formula  symmetry  system  theory  remark  ¹⁷O A-tensor eigenvalue of smallest magnitude [MHz]  ¹⁷O HFC principal value Aii (second largest in magnitude) [MHz]  principal component of A(¹⁷O) with the largest absolute value [MHz]  core-polarisation term of the isotropic ¹⁷O HFCC [MHz]
polar orthorhombic HfO2  Pca21, No. 29  La_Hf-La_Hf associate, charge -1, spin 1/2, about C1 symmetry, nucleus: O with 3 Hf at 2.13 to 2.23 Å and 1 O at 2.25 Å, with the most spin  HSE06  this charge is never the stable one; the defect's images may have set the spin's place; the electron may be partly the host's own  24.3  25.6  -231  73.5
α-Al2O3  -  F_O-Cl_O associate, charge +1, spin 1/2, about C1 symmetry, nucleus: O with 4 Al at 1.85 to 1.98 Å, 1.85 Å from the atom with the most spin  HSE06  this charge is never the stable one  -51.5  -51.6  -62.4  1.71